Formula & Symmetry & Case & Method & Remark & Result \\
\hline
Rb$_2$Li$_2$ZrTe$_4$ & C2, No. 5 & neutral rubidium vacancy defect (Vac$_{\mathrm{Rb}}$), relative to the pure elements, supercell of 36 atoms & GGA-PBEsol & - & E$_{form}$ 2.93 eV \\
BaSrZn$_4$AlSn$_3$ & I2$_1$2$_1$2$_1$, No. 24 & - & HSE & - & alloy formation enthalpy from the P$\bar{4}$m2 parent compounds Ba$_2$Zn$_4$AlSn$_3$ and Sr$_2$Zn$_4$AlSn$_3$ 2.702 meV/atom \\
La$_2$Ag$_2$Al$_3$ & C2/m, No. 12 & - & SG4 & - & electronic density of states near the Fermi level (within about 0.4 eV) 0.650 states/eV per atom \\
FeAuSb$_4$ & P2$_1$/c, No. 14 & (010)-oriented surface, 12.8 Å thick film & SCAN+rVV10 & doubtful & E$_{vac}$ − E$_F$ 4.35 eV \\
VSnPtSe$_6$ & Cm, No. 8 & - & rVV10 & - & ΔH$_f$ -0.39 eV/atom \\
ReOF$_2$ & C2/m, No. 12 & 2D slab, 1 monolayer & r²SCAN & - & calculated band-gap energy 0.00 eV \\
Mg$_2$ZnO$_3$ & P2/m, No. 10 & - & GGA-PBEsol & - & average distance from Zn to its 6 nearest neighbors 2.129 Å \\
rock-salt ThC & Fm-3m & (001) surface, 13.2 Å film & HSE & - & E$_{vac}$ − E$_F$ 3.04 eV \\
Mg$_2$Pd$_3$Cu$_3$ & Pmmm, No. 47 & - & GGA-PBEsol & - & electronic density of states near the Fermi level (within about 0.4 eV) 0.256 states/eV per atom \\
LaYNiCu & F-43m & (110) surface, 7.3 Å film & optB88-vdW & - & calculated band-gap energy 0.00 eV \\
Hf$_2$Zr$_2$S$_5$Te$_3$ & - & substitutional arsenic impurity at the sulfur site (As$_{\mathrm{S}}$) (site 3 of 5) in a sheet, 1-in-15 replacement & r²SCAN & doubtful & substitution energy 2.30 eV \\
Ta2Co3Cu3 & Cm & (010) surface, 5.4 Å film & r²SCAN & - & electronic density of states near the Fermi level (within about 0.2 eV) 1.065 states/eV per atom \\
Ba$_2$Cu$_2$Cd$_2$S$_5$ & C2/m, No. 12 & substitutional nickel impurity at the copper site (Ni$_{\mathrm{Cu}}$), 1-in-6 replacement & r2SCAN+rVV10 & - & substitution energy 0.42 eV \\
Ge$_2$Si$_3$ & I4$_1$, No. 80 & neutral silicon vacancy defect (Vac$_{\mathrm{Si}}$) (next to 2 Ge and 2 Si), in the germanium-rich limit, using a cell of 40 atoms & HSE & doubtful: it includes the strain energy of another functional's geometry & E$_{form}$ 3.80 eV \\
AgZn$_2$GaO$_4$ & I$\bar{4}$2m, No. 121 & (100)-oriented surface, 9.6 Å thick film & HISS & - & calculated band-gap energy 2.70 eV \\
Ta$_3$VMn$_2$Os$_2$ & I4mm, No. 107 & - & GGA-PBEsol & - & V/N 14.3 A^3/atom \\